DFT results

Within r2SCAN + a Boltzmann size-effect model, Al8Mo3 in C2/m ((001) top surface, current in that plane and perpendicular to [010], single crystal with fully diffuse surfaces) (remark: not checked against measurements; its bulk resistivity comes from a calculation that missed its lab check; it has a gap in HSE06, so may be no metal) is found to have a line resistivity at 295 K (5 nm CD, aspect ratio 1) of 995 μΩ-cm, a line resistivity at 295 K (10 nm CD, aspect ratio 1) of 619 μΩ-cm and a line resistivity at 295 K (20 nm CD, aspect ratio 1) of 414 μΩ-cm.
TiNi2Cu in Pmmn ((010) top surface, current in that plane and perpendicular to [100], single crystal with fully diffuse surfaces, with the a axis shorter than b) was studied in r2SCAN + a Boltzmann size-effect model (remark: not checked against measurements; its bulk resistivity comes from a calculation that missed its lab check), where its line resistivity at 295 K (5 nm CD, aspect ratio 1) equals 86.3 μΩ-cm, its line resistivity at 295 K (10 nm CD, aspect ratio 1) equals 56.5 μΩ-cm and its line resistivity at 295 K (20 nm CD, aspect ratio 1) equals 41.6 μΩ-cm.
Within r2SCAN+SOC + a Boltzmann size-effect model, AuCu3-type YSn3 (Fuchs–Sondheimer p = 0, no grain-boundary scattering, averaged over orientations) (remark: not checked against measurements; its bulk resistivity comes from a calculation that missed its lab check; the phonons aren't converged) is found to have a line resistivity at 295 K (5 nm CD, aspect ratio 1) of 52.0 μΩ-cm, a line resistivity at 295 K (10 nm CD, aspect ratio 1) of 42.4 μΩ-cm, a line resistivity at 295 K (20 nm CD, aspect ratio 1) of 37.9 μΩ-cm and a line resistivity at 295 K (50 nm CD, aspect ratio 1) of 35.3 μΩ-cm.
Nb2SnC MAX phase in P63/mmc ((10-11) top surface, current in that plane and perpendicular to [-12-10], single crystal with fully diffuse surfaces) was studied in r2SCAN + a Boltzmann size-effect model (remark: not checked against measurements; its bulk resistivity comes from a calculation that missed its lab check), where its line resistivity at 295 K (5 nm CD, aspect ratio 1) equals 68.7 μΩ-cm, its line resistivity at 295 K (10 nm CD, aspect ratio 1) equals 48.7 μΩ-cm and its line resistivity at 295 K (20 nm CD, aspect ratio 1) equals 38.8 μΩ-cm.
SrCu2Si2 in I4/mmm ((110) top surface, current along [1-11], single crystal with fully diffuse surfaces) was studied in r2SCAN + a Boltzmann size-effect model (remark: not checked against measurements; its bulk resistivity comes from a calculation that missed its lab check), where its line resistivity at 295 K (5 nm CD, aspect ratio 1) equals 29.0 μΩ-cm, its line resistivity at 295 K (10 nm CD, aspect ratio 1) equals 18.7 μΩ-cm and its line resistivity at 295 K (20 nm CD, aspect ratio 1) equals 13.5 μΩ-cm.
Cu3Au-type TaIr3 ((001) single crystal, transport along [100], fully diffuse surface scattering (p = 0)) was studied in r2SCAN + a Boltzmann size-effect model (remark: not checked against measurements; its bulk resistivity comes from a calculation that missed its lab check), where its line resistivity at 295 K (5 nm CD, aspect ratio 1) equals 33.8 μΩ-cm, its line resistivity at 295 K (10 nm CD, aspect ratio 1) equals 21.3 μΩ-cm and its line resistivity at 295 K (20 nm CD, aspect ratio 1) equals 14.6 μΩ-cm.
Within r2SCAN + a Boltzmann size-effect model, CuAuSn in I4/mmm (single-crystalline, (100) top surface, in-plane current with I ⟂ [010], specularity parameter p = 0 at all surfaces) (remark: not checked against measurements; its bulk resistivity comes from a calculation that missed its lab check) is found to have a line resistivity at 295 K (5 nm CD, aspect ratio 1) of 35.7 μΩ-cm, a line resistivity at 295 K (10 nm CD, aspect ratio 1) of 26.2 μΩ-cm and a line resistivity at 295 K (20 nm CD, aspect ratio 1) of 21.1 μΩ-cm.
Within r2SCAN + a Boltzmann size-effect model, MgAlSi in Pnma (single-crystalline, (100) top surface, in-plane current with I ⟂ [010], specularity parameter p = 0 at all surfaces) (remark: not checked against measurements; its bulk resistivity comes from a calculation that missed its lab check) is found to have a line resistivity at 295 K (5 nm CD, aspect ratio 1) of 34.4 μΩ-cm, a line resistivity at 295 K (10 nm CD, aspect ratio 1) of 23.0 μΩ-cm and a line resistivity at 295 K (20 nm CD, aspect ratio 1) of 16.7 μΩ-cm.
Within r2SCAN + a Boltzmann size-effect model, LuPd2Si2 in I4/mmm ((110) top surface, current along [1-11], single crystal with fully diffuse surfaces) (remark: not checked against measurements; its bulk resistivity comes from a calculation that missed its lab check) is found to have a line resistivity at 295 K (5 nm CD, aspect ratio 1) of 28.5 μΩ-cm, a line resistivity at 295 K (10 nm CD, aspect ratio 1) of 20.3 μΩ-cm and a line resistivity at 295 K (20 nm CD, aspect ratio 1) of 16.3 μΩ-cm.
Within r2SCAN + a Boltzmann size-effect model, rhodium (Rh) (Fuchs–Sondheimer p = 0, no grain-boundary scattering, averaged over orientations) (remark: not checked against measurements) is found to have a line resistivity at 295 K (5 nm CD, aspect ratio 1) of 10.8 μΩ-cm, a line resistivity at 295 K (10 nm CD, aspect ratio 1) of 7.57 μΩ-cm, a line resistivity at 295 K (20 nm CD, aspect ratio 1) of 5.96 μΩ-cm and a line resistivity at 295 K (50 nm CD, aspect ratio 1) of 5.05 μΩ-cm.
ThCr2Si2-type ScCo2Si2 (single-crystalline, (100) top surface, in-plane current with I ⟂ [010], specularity parameter p = 0 at all surfaces) was studied in r2SCAN + a Boltzmann size-effect model (remark: not checked against measurements; its bulk resistivity comes from a calculation that missed its lab check), where its line resistivity at 295 K (5 nm CD, aspect ratio 1) equals 25.2 μΩ-cm, its line resistivity at 295 K (10 nm CD, aspect ratio 1) equals 17.0 μΩ-cm and its line resistivity at 295 K (20 nm CD, aspect ratio 1) equals 12.9 μΩ-cm.
YCu2Si2 in I4/mmm ((110) top surface, current along [1-10], single crystal with fully diffuse surfaces) was studied in r2SCAN + a Boltzmann size-effect model (remark: not checked against measurements; its bulk resistivity comes from a calculation that missed its lab check), where its line resistivity at 295 K (5 nm CD, aspect ratio 1) equals 34.3 μΩ-cm, its line resistivity at 295 K (10 nm CD, aspect ratio 1) equals 22.2 μΩ-cm and its line resistivity at 295 K (20 nm CD, aspect ratio 1) equals 16.0 μΩ-cm.
Within r2SCAN + a Boltzmann size-effect model, niobium (Nb) (single-crystalline, (110) top surface, in-plane current with I ⟂ [1-11], specularity parameter p = 0 at all surfaces) (remark: not checked against measurements; the phonons aren't converged) is found to have a line resistivity at 295 K (5 nm CD, aspect ratio 1) of 27.1 μΩ-cm, a line resistivity at 295 K (10 nm CD, aspect ratio 1) of 23.2 μΩ-cm and a line resistivity at 295 K (20 nm CD, aspect ratio 1) of 21.3 μΩ-cm.
Within r2SCAN + a Boltzmann size-effect model, D019 Al3Y ((0001) single crystal, transport along [11-20], fully diffuse surface scattering (p = 0)) (remark: not checked against measurements; its bulk resistivity comes from a calculation that missed its lab check) is found to have a line resistivity at 295 K (5 nm CD, aspect ratio 1) of 75.3 μΩ-cm, a line resistivity at 295 K (10 nm CD, aspect ratio 1) of 48.6 μΩ-cm and a line resistivity at 295 K (20 nm CD, aspect ratio 1) of 35.1 μΩ-cm.
LiIrAl2 in Fm-3m (Fuchs–Sondheimer p = 0, no grain-boundary scattering, averaged over orientations) was studied in RPBE + a Boltzmann size-effect model (remark: not checked against measurements; its bulk resistivity comes from a calculation that missed its lab check), where its line resistivity at 295 K (5 nm CD, aspect ratio 1) equals 27.6 μΩ-cm, its line resistivity at 295 K (10 nm CD, aspect ratio 1) equals 18.9 μΩ-cm, its line resistivity at 295 K (20 nm CD, aspect ratio 1) equals 14.5 μΩ-cm and its line resistivity at 295 K (50 nm CD, aspect ratio 1) equals 11.9 μΩ-cm.
Within r2SCAN + a Boltzmann size-effect model, Ru2Si in Pnma ((101) top surface, current in that plane and perpendicular to [010], single crystal with fully diffuse surfaces) (remark: not checked against measurements; its bulk resistivity comes from a calculation that missed its lab check) is found to have a line resistivity at 295 K (5 nm CD, aspect ratio 1) of 88.5 μΩ-cm, a line resistivity at 295 K (10 nm CD, aspect ratio 1) of 68.5 μΩ-cm and a line resistivity at 295 K (20 nm CD, aspect ratio 1) of 58.8 μΩ-cm.
S-phase Al2CuMg (single-crystalline, (100) top surface, in-plane current with I ⟂ [001], specularity parameter p = 0 at all surfaces) was studied in r2SCAN + a Boltzmann size-effect model (remark: not checked against measurements; its bulk resistivity comes from a calculation that missed its lab check), where its line resistivity at 295 K (5 nm CD, aspect ratio 1) equals 35.5 μΩ-cm, its line resistivity at 295 K (10 nm CD, aspect ratio 1) equals 22.8 μΩ-cm and its line resistivity at 295 K (20 nm CD, aspect ratio 1) equals 15.8 μΩ-cm.
Within r2SCAN + a Boltzmann size-effect model, MgPd5P in P4/mmm (single-crystalline, (111) top surface, in-plane current with I ⟂ [1-10], specularity parameter p = 0 at all surfaces) (remark: not checked against measurements; its bulk resistivity comes from a calculation that missed its lab check) is found to have a line resistivity at 295 K (5 nm CD, aspect ratio 1) of 35.0 μΩ-cm, a line resistivity at 295 K (10 nm CD, aspect ratio 1) of 22.1 μΩ-cm and a line resistivity at 295 K (20 nm CD, aspect ratio 1) of 15.6 μΩ-cm.
Within r2SCAN + a Boltzmann size-effect model, SrAg2Ge2 in I4/mmm ((100) single crystal, transport along [010], fully diffuse surface scattering (p = 0)) (remark: not checked against measurements; its bulk resistivity comes from a calculation that missed its lab check) is found to have a line resistivity at 295 K (5 nm CD, aspect ratio 1) of 54.5 μΩ-cm, a line resistivity at 295 K (10 nm CD, aspect ratio 1) of 34.7 μΩ-cm and a line resistivity at 295 K (20 nm CD, aspect ratio 1) of 24.7 μΩ-cm.
B2 PdAl (Fuchs–Sondheimer p = 0, no grain-boundary scattering, averaged over orientations) was studied in r2SCAN + a Boltzmann size-effect model (remark: not checked against measurements; its bulk resistivity comes from a calculation that missed its lab check), where its line resistivity at 295 K (5 nm CD, aspect ratio 1) equals 24.3 μΩ-cm, its line resistivity at 295 K (10 nm CD, aspect ratio 1) equals 16.0 μΩ-cm, its line resistivity at 295 K (20 nm CD, aspect ratio 1) equals 11.6 μΩ-cm and its line resistivity at 295 K (50 nm CD, aspect ratio 1) equals 8.95 μΩ-cm.
nickeline (nickel arsenide) in P6_3/mmc ((10-10) single crystal, transport along [-12-10], fully diffuse surface scattering (p = 0)) was studied in r2SCAN + a Boltzmann size-effect model (remark: not checked against measurements; its bulk resistivity comes from a calculation that missed its lab check; the lattice has imaginary phonons at 295 K in one or more functionals), where its line resistivity at 295 K (5 nm CD, aspect ratio 1) equals 35.6 μΩ-cm, its line resistivity at 295 K (10 nm CD, aspect ratio 1) equals 24.9 μΩ-cm and its line resistivity at 295 K (20 nm CD, aspect ratio 1) equals 19.7 μΩ-cm.
Ti2Rh in I4/mmm (Fuchs–Sondheimer p = 0, no grain-boundary scattering, averaged over orientations) was studied in PBEsol + a Boltzmann size-effect model (remark: not checked against measurements; its bulk resistivity comes from a calculation that missed its lab check), where its line resistivity at 295 K (5 nm CD, aspect ratio 1) equals 39.7 μΩ-cm, its line resistivity at 295 K (10 nm CD, aspect ratio 1) equals 24.8 μΩ-cm, its line resistivity at 295 K (20 nm CD, aspect ratio 1) equals 17.3 μΩ-cm and its line resistivity at 295 K (50 nm CD, aspect ratio 1) equals 12.8 μΩ-cm.
MgIn3 in Pm-3m (averaged over orientations, single crystal with fully diffuse surfaces) was studied in RPBE + a Boltzmann size-effect model (remark: not checked against measurements; its bulk resistivity comes from a calculation that missed its lab check), where its line resistivity at 295 K (5 nm CD, aspect ratio 1) equals 28.7 μΩ-cm, its line resistivity at 295 K (10 nm CD, aspect ratio 1) equals 18.9 μΩ-cm, its line resistivity at 295 K (20 nm CD, aspect ratio 1) equals 14.0 μΩ-cm and its line resistivity at 295 K (50 nm CD, aspect ratio 1) equals 11.2 μΩ-cm.
hcp Ru in P63/mmc ((0001) top surface, current in that plane and perpendicular to [11-20], single crystal with fully diffuse surfaces) was studied in r2SCAN + a Boltzmann size-effect model (remark: not checked against measurements), where its line resistivity at 295 K (5 nm CD, aspect ratio 1) equals 17.2 μΩ-cm, its line resistivity at 295 K (10 nm CD, aspect ratio 1) equals 12.0 μΩ-cm and its line resistivity at 295 K (20 nm CD, aspect ratio 1) equals 9.38 μΩ-cm.